Calculated properties

At the HSE level, a neutral Zr vacancy (site 1 of 3) in Zr6TiC7 (space group R-3m) (42-atom cell) shows a N(E) within ~0.4 eV of EF of 0.211 states/eV per atom.
At the HLE17 level, Ir at the Ag position in monoclinic silver carbonate (12.5% Ir) shows a net magnetic moment of the simulation cell (spin only) of 2.006 μB and a maximum atom-resolved spin moment of 1.510 μB.